Calculated properties

| Formula | Case | Theory | Longest Sc–N bond in the adsorbed species [Å] | C-N bond length of the adsorbed species [Å] |
|---|---|---|---|---|
| Sc(N(CH3)2)3 adsorbed on Al/Sc-terminated Al3Sc(111) precovered with 5.4 C2H5 per nm² | lateral cell area: 2.03 nm² | rev-vdW-DF2 | 2.03 | 1.45 |